Computed values

r2SCAN on HSE06 geometries predicts that P-site Se paired with a P vacancy in InP (charge +1, spin 1/2, about C1 symmetry, nucleus: In with 3 P at 2.55 to 2.60 Å and 1 In at 3.14 Å, with the most spin) (remark: this charge is never the stable one; the isotropic part lacks core polarization; in a test radical the isotropic part was over 25% off the all-electron value) has a ¹¹⁵In isotropic hyperfine constant of 1518 MHz and an anisotropic ¹¹⁵In hyperfine interaction constant b (A∥ = a + 2b) of 74.3 MHz. DD-PBE0 on HSE06 geometries gives F on O's site next to In on Sn's site in rutile SnO2 (P42/mnm) (charge +1, spin 1/2, about Cs symmetry, nucleus: In with 5 O at 2.06 to 2.29 Å and 1 F at 2.32 Å, part of the defect, 2.29 Å from the atom with the most spin) (remark: the isotropic part lacks core polarization) a ¹¹⁵In isotropic hyperfine constant of -50.8 MHz and an anisotropic ¹¹⁵In hyperfine interaction constant b (A∥ = a + 2b) of -1.92 MHz. HSE06 predicts that Tc on In's site in bixbyite In2O3 (Ia-3) (charge +1, spin 3/2, on the In site with 6 O at a mean 2.18 Å, about S6 symmetry, nucleus: In with 6 O at 2.12 to 2.22 Å, 3.84 Å from the atom with the most spin, mean of 6 alike) (remark: the isotropic part lacks core polarization) has a ¹¹⁵In isotropic hyperfine constant of 14.8 MHz and an anisotropic ¹¹⁵In hyperfine interaction constant b (A∥ = a + 2b) of 0.70 MHz. PBEsol on HSE06 geometries predicts that Hf-site In in HfO2 (Pca21, no. 29) (charge +1, spin 1, about C1 symmetry, nucleus: In with 7 O at 2.06 to 2.44 Å, part of the defect, 2.33 Å from the atom with the most spin) (remark: a lower, rearranged state exists; the electron may be partly the host's own; the isotropic part lacks core polarization) has a ¹¹⁵In isotropic hyperfine constant of -61.6 MHz and an anisotropic ¹¹⁵In hyperfine interaction constant b (A∥ = a + 2b) of 0.76 MHz.